{"compound": "F solute at the Σ19(116)[1-10] symmetric tilt GB in bcc Mo", "system": "1.63 at/nm² of solute", "method": "DFT (r2SCAN)", "remark": "this method missed its lab check", "segregation energy at the most favorable segregation site, referenced to the lowest-energy bulk Mo site (negative means segregation is favorable) [eV]": -3.15}